RPBE on rescaled rev-vdW-DF2 geometries predicts that a single substitutional Cu impurity in the surface plane of Ru(10-11) (remark: the same calculation in rev-vdW-DF2 missed its lab check on pure metals) has a substitutional formation energy E_form (Cu supplied by solid copper, Ru removed to solid ruthenium) of -0.15 eV and a seg. energy (ref. like site at depth 4.4 Å, negative favors this site) of -0.99 eV.
r2SCAN+rVV10 on rescaled rev-vdW-DF2 geometries predicts that Sn in place of one Ti atom 0.4 Å below the Si/Ti-terminated TiSi(210) surface (axes b < c < a, Sn relaxes off the site) (remark: the same calculation in rev-vdW-DF2 missed its lab check on pure metals) has a substitution energy E_sub (Sn from solid α-Sn, Ti to solid Ti) of 2.12 eV and a seg. energy (ref. like site at depth 5.1 Å, negative favors this site) of -2.77 eV.
r2SCAN+rVV10 on rescaled rev-vdW-DF2 geometries gives Sn in place of one Ti atom 5.1 Å below the Si/Ti-terminated Ti5Si3(0001) surface (remark: the same calculation in rev-vdW-DF2 missed its lab check on pure metals; the slab may have a lower magnetic state) a substitution energy E_sub (Sn from solid α-Sn, Ti to solid Ti) of 2.23 eV.
RPBE on r2SCAN geometries predicts that amorphous Ta50N32O18 with one Ta atom replaced by Sb (averaged over sites) (remark: not checked against measurements; a learned potential made the glass) has a formation energy of the substitutional atom, bulk Sb and Ta references of 2.83 eV.